At the r²SCAN molecular dynamics level, the recoil ejection of Cl from the surface of H/Si₀.₅Ge₀.₅(100)-(2×1) (1 H per dimer atom) + HCl (4.9 nm⁻²) (one trajectory with 4.294 eV imparted along the outward normal to the topmost atom, Cl, held to the surface by 1 Cl-Si bond, 1.22 nm² surface cell at 0 K) shows a height gained by the chlorine atom after 10.64 fs of 0.50 Å, a height gained by the chlorine atom after 23.37 fs of 1.02 Å, a height gained by the chlorine atom after 38.77 fs of 1.51 Å, a height gained by the chlorine atom after 80.57 fs of 2.01 Å and a height gained by the chlorine atom after 131.17 fs of 2.50 Å. According to r²SCAN molecular dynamics, the recoil ejection of Cl from the surface of HCl-modified H:Si(100)-(2×1) (2.5 added HCl/nm², originally one H per dimer atom) (one trajectory with 4.792 eV imparted along the outward normal to the topmost atom, Cl, held to the surface by 1 Cl-Si bond, 1.18 nm² surface cell at 0 K) has a height gained by the chlorine atom after 10.2 fs of 0.51 Å, a height gained by the chlorine atom after 22.09 fs of 1.04 Å, a height gained by the chlorine atom after 35.26 fs of 1.51 Å, a height gained by the chlorine atom after 57.26 fs of 2.03 Å, a height gained by the chlorine atom after 118.86 fs of 2.52 Å and a height gained by the chlorine atom after 190.52 fs of 3.02 Å.